DFT results

* InGa2B2P5 in R3m: r²SCAN a-axis length 3.657 Å, unit cell dimension c 45.92 Å
* rock-salt PbTe in Fm-3m, Pb-site Ni, 1 of 16 replaced: r²SCAN a-axis length 6.525 Å, doped-site bond distance d$_{avg}$, averaged over the 6 nearest neighbours 3.169 Å, atomic volume change ΔΩ/Ω$_0$ -0.529 %
* Cd2Sn2P3Sb in C2: r²SCAN a-axis length 13.31 Å, cell length b 6.065 Å, unit cell dimension c 6.126 Å
* Y2Co4GaGe3 in P-4m2, In substituting for Ga, 1 in 4: r²SCAN a-axis length 3.989 Å, unit cell dimension c 9.836 Å, doped-site bond distance d$_{avg}$, averaged over the 4 nearest neighbours 2.526 Å, atomic volume change ΔΩ/Ω$_0$ 1.130 %